Simulation summary

Q: What does rev-vdW-DF2 give for CH2CH(ads) → CH2(ads) + CH(ads) on RuAl(100) with Al termination (remark: this method missed its lab check)?
A: The barrier height from the adsorbed reactant to the transition state is 1.96 eV.

Q: What does rev-vdW-DF2 give for CH3* on Ru(10-11) (surface cell area 0.93 nm²) (remark: at best metastable in rev-vdW-DF2; a forced packing, past saturation)?
A: The φ (coverage 11.9 nm⁻²) is 4.34 eV, the q_Bader per adsorbate (average, 11.9 nm⁻²) is -0.25 e, the φ (coverage 13.0 nm⁻²) is 4.05 eV and the q_Bader per adsorbate (average, 13.0 nm⁻²) is -0.25 e.